We ran r2SCAN + Landauer transport on fcc gold(111) / fcc rhodium(111) (written bottom/top, 13:16 surface unit cells matched, mismatch strain up to 1.1%, each crystal twisted by 14° from the previous one (close-packed rows)) (remark: this method missed its lab check; an idealized interface; it has moments that may be an artifact) and found that its resistance–area product (RA) is 0.512 fΩ m², its electron reflection coefficient R (mean), bottom Au side incidence is 11.3 %, its mean electron reflection probability for incidence from the upper Rh is 66.1 % and its Landauer conductance per unit area is 0.7554 ×10¹⁵ S/m².

We ran r2SCAN + Landauer transport on the Σ5 (310)[001] symmetric tilt grain boundary in rock-salt ZrN (remark: this method missed its lab check on pure metals' clean boundaries; may not be converged) and found that its resistance–area product (RA) is 1.31 fΩ m², its average probability of electron reflection is 58.8 % and its Landauer conductance per unit area is 0.4483 ×10¹⁵ S/m².

When the Σ33 (441)[1-10] symmetric tilt grain boundary in bcc W is calculated with PBEsol+SOC + Landauer transport (remark: the same calculation in r2SCAN missed its lab check), the resistance–area product (RA) is 1.57 fΩ m², the average probability of electron reflection is 54.5 % and the Landauer conductance per unit area is 0.3476 ×10¹⁵ S/m².

When the CsCl-type NiAl(110) / 3 atomic planes of Ta-terminated rock-salt TaN(111) / CsCl-type NiAl(110) junction (listed from the bottom up, matched at 8:11:8 surface cells, strained by up to 2.4%, each crystal's close-packed rows turned from the last one's by 8° then 8°) is calculated with r2SCAN + Landauer transport (remark: this method missed its lab check on sharp joins of pure metals; an idealized interface), the resistance–area product (RA) is 1.64 fΩ m², the average probability of electron reflection is 62.7 % and the Landauer conductance per unit area is 0.3834 ×10¹⁵ S/m².

When the (110) BCC W/(111) FCC Ir stack (written bottom/top, 14:15 surface unit cells matched, mismatch strain up to 1.4%, each crystal twisted by 11° from the previous one (close-packed rows)) is calculated with PBEsol + Landauer transport (remark: the same calculation in r2SCAN missed its lab check; an idealized interface), the resistance–area product (RA) is 1.30 fΩ m², the electron reflection coefficient R (mean), bottom W side incidence is 47.1 %, the mean electron reflection probability for incidence from the upper Ir is 75.2 % and the Landauer conductance per unit area is 0.4704 ×10¹⁵ S/m².

When the asymmetric 44° (1 0 1)/(4 3 -5) bicrystal boundary in Ru2Al3 (Os2Al3 prototype) is calculated with PBEsol + Landauer transport (remark: the same calculation in r2SCAN missed its lab check on pure metals' clean boundaries), the resistance–area product (RA) is 2.27 fΩ m², the R̄ (incident from (1 0 1) grain) is 51.8 %, the R̄ (incident from (4 3 -5) grain) is 54.5 % and the Landauer conductance per unit area is 0.2337 ×10¹⁵ S/m².

When hcp Os (11-26)[1-100] symmetric tilt boundary is calculated with PBEsol+SOC + Landauer transport (remark: the same calculation in r2SCAN missed its lab check), the resistance–area product (RA) is 0.823 fΩ m², the average probability of electron reflection is 54.0 % and the Landauer conductance per unit area is 0.6565 ×10¹⁵ S/m².

When the CsCl-type RuAl(110) / about 10 Å of melt-quenched Ta3SiN2 / CsCl-type RuAl(110) junction (the lowest in energy of 3 small samples, listed from the bottom up, close-packed rows parallel) is calculated with LAK + Landauer transport (remark: the same calculation in r2SCAN missed its lab check on sharp joins of pure metals; a learned potential made the glass), the resistance–area product (RA) is 4.33 fΩ m², the average probability of electron reflection is 85.4 % and the Landauer conductance per unit area is 0.1973 ×10¹⁵ S/m².